Calculated properties

Crystal	Functional	Remark	Binding energy of the free neutral atom to the sheet (positive if bound) [eV]
Ti adatom defect on a suspended 1T-PtS2 monolayer	rev-vdW-DF2	the same atoms are lower as another defect; not checked against measurements	5.43